Calculated properties

| compound | space group | case | theory | V/N [A^3/atom] |
|---|---|---|---|---|
| zinc-blende TlP | - | - | DFT (r2SCAN) | 28 |
| Mg2Cu7Ag3 | R-3m | - | DFT (r2SCAN) | 15 |
| LiYGe | F-43m, no. 216 | - | DFT (r2SCAN) | 24 |
| Ca5ZnFe6Te6O36 | P3 | - | r2SCAN+U | 12 |
| Ca2PdSe | R-3m, no. 166 | - | r2SCANh | 26 |
| Rh2Pd2ZnIn3 | Pn-3m, no. 224 | - | r2SCAN+rVV10 | 16 |
| LaRu2ZnP | P4/nmm | - | DFT (r2SCAN) | 17 |
| Bi16HgZr15O56 | P1, no. 1 | treated as non-magnetic | DFT (r2SCAN) | 15 |